According to DFT (PBEsol), orthorhombic Ti4Zr2GeAs2 (Amm2) has a density of states within about 0.2 eV of the Fermi energy of 0.576 states/eV per atom. According to hybrid DFT (HSE06), HfNbZrS6 (R3) has a density of states within about 0.2 eV of the Fermi energy of 0.345 states/eV per atom. According to PBEsol+SOC, AcAuTeO6 (P312) (on the lattice of AcCuTeO6) (remark: doubtful: a missing or small moment may come from starting with too little spin, or none) has a density of states within about 0.2 eV of the Fermi energy of 0.903 states/eV per atom. According to hybrid DFT (HSE06), UNi4In (F-43m) (+1.5% uniaxial strain along [110]) has a density of states within about 0.2 eV of the Fermi energy of 0.487 states/eV per atom, a spin polarization near the Fermi level of -10.73 % and a highest spin moment of any atom of 1.655 Bohr magnetons. At the DFT (LDA) level, rhombohedral AlPt (R-3m) (fixed PtCu cell) shows a density of states within about 0.2 eV of the Fermi energy of 0.353 states/eV per atom and a Fermi velocity averaged over the Fermi surface of 7.582 10⁵ m/s. At the DFT (r2SCAN) level, hexagonal Pd2Ge (P-62m) shows a density of states within about 0.2 eV of the Fermi energy of 0.239 states/eV per atom. According to DFT (PBEsol), hexagonal TlZr5 (P-62m) has a density of states within about 0.2 eV of the Fermi energy of 0.874 states/eV per atom and an energy per atom referenced to the Cmmm structure of 52.23 meV per atom. According to mBEEF, cubic PuSb (Fm-3m) (+2.25% biaxial strain parallel to (001), zero out-of-plane strain) has a density of states within about 0.2 eV of the Fermi energy of 3.305 states/eV per atom, a Fermi velocity averaged over the Fermi surface of 0.802 10⁵ m/s, a spin polarization near the Fermi level of 95.71 %, a highest spin moment of any atom of 5.213 Bohr magnetons, an energy relative to the unstrained structure of 13.26 meV per atom and a direction-averaged in-plane stress σ_ip (positive for tension) of 2.970 GPa. In experiments on unstrained PuSb (NaCl type, Fm-3m), the ordered moment is 0.75 μB (for Pu, ferromagnetic phase). At the optB86b-vdW level, ZrNiSi3 (Cmmm) (at 3 GPa) shows a density of states within about 0.2 eV of the Fermi energy of 0.209 states/eV per atom. According to optB86b-vdW, tetragonal Al2Ir3Ta (P4/mmm) has a density of states within about 0.2 eV of the Fermi energy of 0.268 states/eV per atom. At the hybrid DFT (HSE06) level, orthorhombic GaNiPdAg (Pmmm) shows a density of states within about 0.2 eV of the Fermi energy of 0.169 states/eV per atom. According to DFT (PBEsol), tetragonal TaSr2O4 (I4/mmm) has a density of states within about 0.2 eV of the Fermi energy of 0.347 states/eV per atom. At the mBEEF level, monoclinic Hf2S2SeTe (Cm) (under an applied pressure of 1 GPa) shows a density of states within about 0.2 eV of the Fermi energy of 0.065 states/eV per atom. At the DFT (r2SCAN) level, orthorhombic Pb2AgAu2Ni3 (Amm2) shows a density of states within about 0.2 eV of the Fermi energy of 0.634 states/eV per atom. At the HSEsol level, TiIr2 (Cmmm) shows a density of states within about 0.2 eV of the Fermi energy of 0.422 states/eV per atom. At the hybrid DFT (HSE06) level, cubic Cd3SbBr3 (Pm-3m) (under biaxial strain of -2.4% in the (111) plane) shows a density of states within about 0.2 eV of the Fermi energy of 0.080 states/eV per atom. According to DFT (r2SCAN), tetragonal Ag5MgSr (I-4m2) (under biaxial strain of +1% in the (001) plane) has a density of states within about 0.2 eV of the Fermi energy of 0.363 states/eV per atom, an energy relative to the unstrained structure of 1.575 meV per atom and a direction-averaged in-plane stress σ_ip (positive for tension) of 1.231 GPa. At the DFT (r2SCAN) level, monoclinic Ag2CoLa4 (C2/m) shows a density of states within about 0.2 eV of the Fermi energy of 0.843 states/eV per atom. According to vdW-DF-C09, orthorhombic Sc4P3S (Cmmm) (under biaxial strain of +1.6% in the (100) plane) has a density of states within about 0.2 eV of the Fermi energy of 0.219 states/eV per atom, an energy relative to the unstrained structure of 6.286 meV per atom and a direction-averaged in-plane stress σ_ip (positive for tension) of 3.351 GPa. According to hybrid DFT (HSE06), ε-NbN (P63/mmc) has a density of states within about 0.2 eV of the Fermi energy of 0.457 states/eV per atom. According to HSE06+D3(BJ), gray As (R-3m) (remark: doubtful: the k-mesh, or the interpolation on it, may be too coarse) has a density of states within about 0.2 eV of the Fermi energy of 0.038 states/eV per atom. At the SCAN level, rhombohedral Sn4MgSe5 (R-3m) shows a density of states within about 0.2 eV of the Fermi energy of 0.025 states/eV per atom. According to SOGGA, IrRh2Fe3Co2 (Fmmm) has a density of states within about 0.2 eV of the Fermi energy of 1.329 states/eV per atom, a spin polarization near the Fermi level of 5.29 % and a highest spin moment of any atom of 2.702 Bohr magnetons. According to DFT (PBEsol), InGa3As2Bi2 (Pmm2) (on the lattice of InGa3As2Sb2) has a density of states within about 0.2 eV of the Fermi energy of 0.050 states/eV per atom. According to SCAN, hexagonal GaNiSc (P-62m) (fixed ScPdGa cell) has a density of states within about 0.2 eV of the Fermi energy of 0.754 states/eV per atom. According to LAK, Nb4GaC2As (P-6m2) (at 3 GPa) has a density of states within about 0.2 eV of the Fermi energy of 0.318 states/eV per atom. According to BEEF-vdW, WNi4 (I4/m) has a density of states within about 0.2 eV of the Fermi energy of 0.912 states/eV per atom. At the r2SCAN+SOC level, cubic perovskite TaSrO3 (Pm-3m) (under biaxial strain of +3% in the (110) plane) shows a density of states within about 0.2 eV of the Fermi energy of 0.238 states/eV per atom, an energy relative to the unstrained structure of 21.19 meV per atom and a direction-averaged in-plane stress σ_ip (positive for tension) of 8.478 GPa. At the HSEsol+SOC level, monoclinic AlWMo4 (C2/m) (under biaxial strain of +2% in the (001) plane) shows a density of states within about 0.2 eV of the Fermi energy of 0.420 states/eV per atom. At the DFT (PBEsol) level, A-type Dy2O3 shows a density of states within about 0.2 eV of the Fermi energy of 2.359 states/eV per atom, a spin polarization near the Fermi level of -100 % and a highest spin moment of any atom of 4.827 Bohr magnetons. According to AM05, W (Pm-3n) (-1% uniaxial strain along [111]) (remark: doubtful: the average over energy may be far from the value at the Fermi level itself, and can even change the other way) has a density of states within about 0.2 eV of the Fermi energy of 0.357 states/eV per atom. According to SG4, tetragonal PdFe2Ti3 (P4/mmm) (+3% biaxial strain parallel to (001), zero out-of-plane strain) has a density of states within about 0.2 eV of the Fermi energy of 0.820 states/eV per atom, an energy relative to the unstrained structure of 28.11 meV per atom and a direction-averaged in-plane stress σ_ip (positive for tension) of 10.86 GPa.